DFT results

Al_Cu defect 2.1 Å below the Cu(111) surface | RPBE on rescaled rev-vdW-DF2 geometries (remark: the same calculation in rev-vdW-DF2 missed its lab check on pure metals) | substitutional energy of Al at the Cu site (μ_Al and μ_Cu from the pure solids) -0.64 eV | segregation energy ΔE_seg referenced to a like site 4.1 Å beneath the surface (negative values favour this site) 0.06 eV
tetragonal CaNi2Ge2 [I4/mmm] | HSE06 (remark: not checked against measurements; this method has a lower state, which isn't used) | ρλ along the a axis at constant λ 9.14 ×10⁻¹⁶ Ω m² | c-axis ρ₀λ figure of merit in the constant-mean-free-path approximation 11.0 ×10⁻¹⁶ Ω m² | product of bulk resistivity and electron mean free path, averaged over current directions, with constant mean free path 9.68 ×10⁻¹⁶ Ω m²
elemental silicon (Si), Pt substitutional paired with a N substitutional, charge 0, spin 1/2, about C1 symmetry, nucleus: N with 3 Si at 1.88 Å and 1 Pt at 2.48 Å, part of the defect, 2.48 Å from the atom with the most spin | HSE06 (remark: this charge is never the stable one) | smallest-magnitude principal value of the ¹⁴N hyperfine tensor -0.87 MHz | principal component of A(¹⁴N) with the second-largest magnitude 1.49 MHz | ¹⁴N HFC tensor principal value of greatest magnitude -1.75 MHz | part of the ¹⁴N hyperfine constant a_iso due to core-electron spin polarization -0.32 MHz
amorphous Si2N2O surface model with NH2, OH and NH groups at respective areal densities of 1.7, 3.4 and 3.4 nm⁻², MoCl5 adsorbed on a full inhibitor layer of (dimethylamino)trimethylsilane (bound by SiMe3(NMe2) + H* → SiC3H9* + C2H7N; 2.5 per nm²), less one molecule per cell,, 1.18 nm² supercell, gas pressure 10 Pa | transition-state theory on rev-vdW-DF2//r²SCAN+rVV10 (remark: not checked against measurements; one patch of a glass that a learned potential made; the slab has a lower form; with estimated vibrations) | lg θeq for molecular adsorption at 400 °C, with no reactions considered -9.0
EtCOOH adsorbed on TiN(111), with a full layer of O in the places of the next N, and H on one O in three, adsorbed without dissociation, 1.08/nm² | r²SCAN+rVV10 (remark: not checked against measurements; an idealized termination) | ΔE_ads (negative means binding) -1.05 eV
monoclinic AuAl [P21/m] | r²SCAN + SOC + Boltzmann transport (remark: the same calculation in r2SCAN missed its lab check) | phonon-limited resistivity at 295 K, xx component, along a 21.1 μΩ-cm | phonon-limited electrical resistivity along the b axis at 295 K, ρyy 16.7 μΩ-cm | phonon-limited resistivity at 295 K, zz component 9.14 μΩ-cm | phonon-limited resistivity at 295 K, xz component 0.782 μΩ-cm | direction-averaged phonon-limited resistivity at 295 K 13.8 μΩ-cm
the gas-phase dissociation ZrCl3I⁺ → ZrCl2I⁺ + Cl | ωB97M-V//ωB97X-D3(BJ) (remark: not checked against measurements) | energy change on dissociation at 0 K 2.82 eV
gas-phase reaction e + ZrCl2(NH2)2 → ZrCl(NH2)2 + Cl⁺ + 2e | PBE0-D3(BJ)//ωB97X-D3(BJ) (remark: not checked against measurements) | Eth (thermochemical, 0 K) 18.01 eV